Calculated properties

r2SCAN meta-GGA gives Ga substituting for Ge in Mg4Ir2GeSi (space group P-6m2) (1 in 4) a lattice parameter a of 4.220 Å, a c-axis lattice parameter of 8.802 Å, an average nearest-neighbor distance at the 3-coordinate dopant site of 2.473 Å and a per-atom volume change ΔV/V_0 of 0.163 %. BEEF-vdW gives a nanosheet of CrGe2F6 (space group P-1) (1 layer) (remark: doubtful) a conduction-band effective mass of 4.62 m₀. PET-OMat-S (machine-learned potential) gives IrNi5Zn6 (space group Cmmm) an atomic volume of 12.4 Å3/atom. r2SCAN meta-GGA gives HgSbP (space group P3m1) a density of states within about 0.4 eV of the Fermi energy of 0.287 states/eV per atom. DFT (PBEsol) gives TaMo2 (space group P4/mmm) a calculated E_gap of 0.00 eV. r2SCAN+rVV10 gives a cobalt dopant on a palladium site (Co_Pd) (next to 8 Mg, 1 Ni and 5 Pd) in Mg5Pd4Ni (space group P4/mmm) (1 in 16) (remark: doubtful: it includes the strain energy of another functional's geometry) a substitution energy E_sub of 2.18 eV. DFT-LDA gives Hf2Nb2TaTi3C8 (space group P1) (remark: doubtful: it includes the strain energy of another functional's geometry) an excess enthalpy over a mechanical mixture of C2/m HfNbTi2C4 and C2/m HfNbTa2C4 of -13.04 meV/atom. HISS predicts that Cd2HgSSe2(11-20) surface (space group P3m1) (4.3 Å film) has a CBM depth below vacuum of 3.65 eV.